First-principles data

amorphous InGaZnO4 (a-InGaZnO4), O atom (neighbours Zn at 1.95 Å (which has 5 O), Zn at 2.00 Å (4 O), In at 2.05 Å (6 O); 3.69 Å from the defect) at an O vacancy holding one H (charge -1; as H on metal; the missing O was bonded to 1 In and 2 Zn; nearest metals Zn at 1.9 Å, In at 2.2 Å, Zn at 2.4 Å, Ga at 3.0 Å and Zn at 3.5 Å) by r2SCAN (remark: not checked against measurements; a learned potential made the glass; metals trap two of the electrons, and in HSE06 such forms are almost never as stable as charge +1; without the cell's charged background, about 0.2 eV higher per unit of positive charge; with the core hole its sign may differ) => initial-state O 1s binding energy relative to the average for oxygen in the defect-free film -0.90 eV, initial-state chemical shift of the O 1s XPS binding energy from the same atom's defect-free value -0.93 eV
gas-phase ligand-exchange reaction WO2Cl2 + AlH3 → WH(O)2Cl + AlH2Cl by transition-state theory with Eckart tunneling on ωB97M-V//ωB97X-D3(BJ) (remark: not checked against measurements; in ωB97M-V at 300 °C it's limited by collisions, so only an upper bound; overstated, as the saddle lies below the reactants) => log10 k at 100 °C (high-pressure limit, k in cm³ molecule⁻¹ s⁻¹) -9.4, log10 k at 200 °C (high-pressure limit, k in cm³ molecule⁻¹ s⁻¹) -9.3, log10 k at 300 °C (high-pressure limit, k in cm³ molecule⁻¹ s⁻¹) -9.3, log10 k at 400 °C (high-pressure limit, k in cm³ molecule⁻¹ s⁻¹) -9.3
dissociative attachment process e + AlH2(OH) → H + AlH(OH)⁻ in the gas phase by r2SCAN-D4//ωB97X-D3(BJ) (remark: not checked against measurements) => thermodynamic energy threshold E_thr at 0 K 2.51 eV
gas-phase bond cleavage in SiHF3⁻ yielding SiHF2 + F⁻ by ωB97M-V//ωB97X-D3(BJ) (remark: not checked against measurements; the ion is at best metastable) => fragmentation energy at 0 K 2.92 eV
germanium, Ru interstitial, in the lowest form on its migration path by r2SCAN (remark: this method missed its lab check) => relaxation volume of the defect with charge 0 8.6 Å^3
fluorinated monoclinic HfO2(001), with 7.6 bridging F per nm², C atom (bonded to 3 H and O) of intact adsorbed MeOH, coverage 0.95 per nm² by r2SCAN ΔSCF on r2SCAN+rVV10 geometries (remark: its lab check passed, but had no case like this; one of several forms of this termination; the surface is metastable, as it has a lower form) => EB(C 1s) (adsorbate-free surface E_vac = 0, calibrated to one experimental line) 292.48 eV
non-crystalline SiO2 with 4.1 surface OH groups per square nanometer, reaction [C2H3O2]* + Ru(EtCp)(NC4H4) → EtCp* + [C2H3O2]Ru(NC4H4) (Ru(EtCp)(NC4H4) = (ethylcyclopentadienyl)(pyrrolyl)ruthenium) at a full inhibitor layer of acetic acid (bound by AcOH + OH* → C2H3O2* + H2O; 3.4 per nm²), less one molecule per cell,, 1.45 nm² cell by ωB97M-V//r2SCAN+rVV10 (remark: not checked against measurements; from a constrained structure, not a true saddle; one patch of a glass that a learned potential made; the slab has a lower form) => transition-state energy relative to the separated reactants 2.59 eV, activation barrier relative to the adsorbed state 3.64 eV
Ru atom inserted into amorphous Hf2Si2O5N2, charge +3, mean over cells' lowest sites by r2SCAN (remark: a learned potential made the glass) => electrons lost by Ru according to Bader charge analysis 1.36 e, total magnetic moment 3 Bohr magnetons
Si–O scission in SiO2 by F⁻(aq) with NH4⁺(aq) (cluster model: SiF3-OSi(OH)3), 3 further explicit waters, etchant at 1 mol/L, its parts already together, associative path by ωB97M-V/C-PCM//B3LYP-D4 (remark: this method missed its lab check; the change with temperature is unreliable) => log10(k_Eyring/s⁻¹) per bond at 80 °C with 1 mol/L pre-associated etchant 6.1
the reaction CH3C(CH3)OH* → CH3C(CH2)OH* + H* on Rh(111) by r2SCAN+rVV10//rev-vdW-DF2 (remark: not checked against measurements; the slab's lower magnetic state isn't used) => reaction energy for separately adsorbed reactants and products -0.30 eV
o-Hf0.75Zr0.25O2 (Pca2₁, polar) with 4.69% of O sites vacant and uncompensated, stress-free, one quasi-random Hf24Zr8O61 cell, uniform polarization reversal with oxygen crossing the cation planes, through Pbcm by LDA (remark: not checked against measurements) => polarisation switching barrier 125.1 meV per formula unit, ΔE(reversed − initial), same dopant site occupancy 8.9 meV per formula unit, spontaneous polarization Ps (half the switched charge along c) 64.7 μC/cm²
gas-phase reaction HfBr(NMe2)3 → Hf(NMe2)3 + Br by r2SCAN-D4//PBE0-D3(BJ) (remark: not checked against measurements) => ΔH_diss(298 K) of the bond 477.4 kJ mol⁻¹
tellurium-doped GaAs (F-43m) with a dopant concentration of 6.9×10²⁰ atoms/cm³ (3.12% of the arsenic replaced), periodic array of neutral dopants, at the undoped r2SCAN lattice, no spin-orbit coupling by HSE06 on r2SCAN geometries (remark: this method missed its lab check; the sampled k-points may miss some valleys) => εF − εv 2.036 eV, optical band gap widening 0.787 eV, conduction-electron optical mass m_opt 0.195 m0, Drude plasma frequency 2.20 eV
clean Ru(0001), TiCl4 adsorbed on a full inhibitor layer of acetylacetone (enol) (bound by Hacac → C5H7O2* + ½ H2; 2.5 per nm²), less one molecule per cell,, 1.57 nm² cell by transition-state theory on optB88-vdW//r2SCAN+rVV10 (remark: not checked against measurements; with estimated vibrations) => Arrhenius parameter Ea of molecular desorption at 250 °C 1.26 eV, base-10 logarithm of the rate constant for desorption of the intact molecule in s⁻¹ at 150 °C 2.5, base-10 logarithm of the rate constant for desorption of the intact molecule in s⁻¹ at 250 °C 5.4, base-10 logarithm of the rate constant for desorption of the intact molecule in s⁻¹ at 350 °C 7.4
Si substituting for Ni at the coincidence interface of Si-terminated NiSi2(111) with Si-terminated 3C-SiC(111), one antisite atom per 1.13 nm², matched at 9:13 surface cells, rotated by 13.9°, SiC strained by 2.9% and 2.9% by RPBE (remark: the same calculation in r2SCAN missed its lab check; an idealized interface, with no sites tried inside the SiC; the conductor would break within itself first; includes a transfer of charge that parted faces wouldn't have) => Rice–Wang ΔW_sep per antisite atom (SiC fracture surface, < 0 embrittling) -1.13 eV
W in place of one Ni atom in the top plane of the Ni-terminated δ-Ni2Si(100) surface, axes b < a < c by RPBE on rescaled rev-vdW-DF2 geometries (remark: the same calculation in rev-vdW-DF2 missed its lab check on pure metals; the clean slab may be magnetic; run without spin, though it may be magnetic) => reaction energy for substituting W for Ni, consuming solid W and forming ferromagnetic solid Ni 2.50 eV
an isolated pair of neutral K and I atoms, lowest electronic state found, relative to the separate atoms by scalar-relativistic r2SCAN (remark: not checked against measurements) => pair interaction energy at an interatomic distance of 1.2 Å 89.65 eV, pair interaction energy at an interatomic distance of 1.3 Å 62.47 eV, pair interaction energy at an interatomic distance of 1.4 Å 43.84 eV, pair interaction energy at an interatomic distance of 1.5 Å 31.17 eV, pair interaction energy at an interatomic distance of 1.6 Å 22.29 eV, pair interaction energy at an interatomic distance of 1.8 Å 10.73 eV
the gas-phase reaction Zn(CH2SiMe3)Cl → ZnCl + CH2SiMe3 by a collision-limit estimate on PBE0-D3(BJ) (remark: not checked against measurements) => maximum possible log10 k∞ at 200 °C, k∞ in s⁻¹ -14.5, maximum possible log10 k∞ at 300 °C, k∞ in s⁻¹ -8.6, maximum possible log10 k∞ at 400 °C, k∞ in s⁻¹ -4.4
clean W(110), reaction Hf(OtBu)4 → C16H35HfO4* + H* (by C-H scission; Hf(OtBu)4 = tetrakis(tert-butoxo)hafnium) at a full inhibitor layer of trimethoxy(propyl)silane (bound by Si(nPr)(OMe)3 → SiC5H13O2* + CH2O* + ½ H2; 2.0 per nm²), less one molecule per cell,, 1.48 nm² cell by optB88-vdW//r2SCAN+rVV10 (remark: not checked against measurements; the reference layer relaxed to a lower form) => transition-state energy relative to the separated reactants -0.78 eV, activation barrier relative to the adsorbed state 0.83 eV, ETS(inhibited) − ETS(uninhibited), each at its best site 1.58 eV, energy change of reaction from isolated reactants to adsorbed products -2.00 eV
tetragonal Na2PdH2 in I4/mmm, no. 139, r2SCAN structure by r2SCAN + spin-orbit coupling => ρ₀λ product along a (constant mean free path approximation) 56.5 ×10⁻¹⁶ Ω m², resistivity–mean free path product for transport along c, constant-λ approximation 655 ×10⁻¹⁶ Ω m², product of bulk resistivity and electron mean free path ρ0λ (constant λ, conductivity averaged over directions) 81.2 ×10⁻¹⁶ Ω m²
cerium-doped tetragonal-phase Hf0.5Zr0.5O2 (P42/nmc), doping level 12.5% of cation sites, clamped to the polar phase's (111) plane at +2% biaxial strain, in its own lowest orientation, one quasi-random Hf14Zr14Ce4O64 cell by PBEsol (remark: the same calculation in r2SCAN+rVV10 missed its lab check; the tetragonal cell is distorted, and is tetragonal only on average) => mean static dielectric constant at fixed strain 34.1, static ε^S33 in the film frame, fourfold axis at ~55° to the film normal 31.8, smallest principal static relative permittivity, strain-clamped 23.6, second-largest principal static permittivity at constant strain 37.2, largest principal static εr at constant strain 41.3
polar orthorhombic (Pca21) ZrO2 with Sc on 6.25% of the cation sites and compensating vacancies on 1.56% of the O sites, (001) film at +2% biaxial strain, one quasi-random Zr30Sc2O63 cell, single domain, axis 1 the long one and 3 along the polarization as counted from fluorite by r2SCAN (remark: not checked against measurements) => elastic stiffness constant C44 74 GPa, elastic stiffness constant C55 54 GPa, elastic stiffness constant C66 86 GPa
rutile germanium(IV) oxide, N-vacancy pair (N_O–Va_O), charge +2, spin 1/2, about C2v symmetry, nucleus: Ge with 4 O at 1.76 to 1.88 Å and 1 N at 1.86 Å, 1.86 Å from the atom with the most spin, mean of 2 alike by PBEsol on HSE06 geometries (remark: the isotropic part lacks core polarization) => isotropic hyperfine coupling A_iso of the ⁷³Ge nucleus 20.0 MHz, ⁷³Ge anisotropic hf coupling A_aniso (A∥ = A_iso + 2A_aniso) 0.36 MHz
non-crystalline Si4O5N2, one NO molecule by r2SCAN+rVV10 (remark: not checked against measurements; a learned potential made the glass; the search can miss sites where the gas takes an electron or reacts; in some cells a structure isn't fully relaxed) => median diffusion barrier over 5 cells (highest point on the lowest-barrier path through the glass, relative to the lowest-energy site) 1.62 eV, ZPE-corrected diffusion barrier (highest point on the lowest-barrier path through the glass, relative to the most stable site, median of 5 cells) 1.65 eV
aqueous oxidation of the Si-Si bond of Si(OH)-Si under the dimer of a nine-atom cage cut from Si(100) and capped with H (a cluster model of silicon) by HO2⁻, 3 further explicit waters, etchant at 1 mol/L, multistep oxidation by ωB97M-V/SMD//B3LYP-D4 (remark: this method missed its lab check) => G_rel of the reactant complex (RC) at 25 °C, with the infinitely separated reactants set to zero -18.2 kJ mol⁻¹, activation free energy from the separated reactants to the first transition state (Si–O bond formation) at 25 °C 10.6 kJ mol⁻¹, free energy of the adduct intermediate relative to the isolated reactants at 25 °C -6.4 kJ mol⁻¹, Gibbs free energy of TS2 (Si–O formation, Si–Si and O–O cleavage, H transfer) relative to the separated reactants at 25 °C 12.7 kJ mol⁻¹, ΔGPC relative to isolated reactants (T = 25 °C) -518.3 kJ mol⁻¹
amorphous indium zinc oxide with an atomic In:Zn ratio of 1:3, In atom (bonded to 5 O; 3.26 Å from the defect) at interstitial H (charge -1; as H on metal; nearest metals Zn at 1.7 Å, Zn at 1.7 Å, Zn at 2.5 Å, Zn at 2.7 Å and Zn at 2.8 Å) by r2SCAN (remark: not checked against measurements; a learned potential made the glass; usually not the lowest form at this charge; without the cell's charged background, about 0.2 eV higher per unit of positive charge; with the core hole its sign may differ) => initial-state In 1s binding energy relative to the average for indium in the defect-free film 0.08 eV, initial-state chemical shift of the In 1s XPS binding energy from the same atom's defect-free value -0.02 eV
gas-phase dissociative electron attachment e⁻ + Mo(O)MeCl → Mo(O)Me + Cl⁻ by r2SCAN-D4//ωB97X-D3(BJ) (remark: not checked against measurements) => thermodynamic energy threshold E_thr at 0 K 1.12 eV
Mo_2 cluster adsorbed on Ag(111), lowest flat-lying form by r2SCAN+rVV10 => shortest Mo-Mo internuclear distance in the cluster 2.02 Å, shortest interatomic distance to Ag in the surface 2.78 Å, Bader charge transfer from the cluster to the support (positive when the cluster loses electrons) 0.57 e, Σm_Hirshfeld over the cluster atoms (spin only) 0.0 Bohr magnetons, adhesion energy from a single-point free-cluster reference at the supported geometry (positive if bound) 3.43 eV
single Sb adatom on a free-standing h-BN monolayer containing a single N vacancy by RPBE on r2SCAN+rVV10 geometries (remark: the same calculation in r2SCAN+rVV10 missed its lab check) => adsorption energy at the most stable site, relative to the isolated atom (positive = bound) 3.57 eV, saddle-point energy for passing through, measured from the free-atom limit 2.99 eV, energy at the most stable site relative to an adatom on the pristine sheet -3.69 eV, transition-state energy for passing through the sheet, relative to an adatom on the pristine sheet 2.88 eV
vapor-phase elimination of atomic Cl from Hf(SiCl3)Cl3 to give Hf(SiCl3)Cl2 by ωB97M-V//ωB97X-D3(BJ) (remark: not checked against measurements) => D_0 5.44 eV
gas-phase ion-pair formation e⁻ + ZnH(NEt2) → ZnH⁻ + NEt2⁺ (rearranged) + e⁻ by r2SCAN-D4//ωB97X-D3(BJ) (remark: not checked against measurements) => thermodynamic energy threshold E_thr at 0 K 7.39 eV
amorphous oxide with a metal composition of In:Ga:Zn = 2:1:1, O atom (bonded to 2 In and 2 Zn; 2.71 Å from the defect) at interstitial H (charge -1; as a hydroxyl; nearest metals Zn at 2.5 Å, Ga at 2.8 Å, In at 2.8 Å, In at 3.0 Å and In at 3.0 Å) by HSE06 on r2SCAN geometries (remark: such values missed their lab check; a learned potential made the glass; it may ionize in a larger cell; metals trap two of the electrons, and in HSE06 such forms are almost never as stable as charge +1) => C_Q(¹⁷O) -3.32 MHz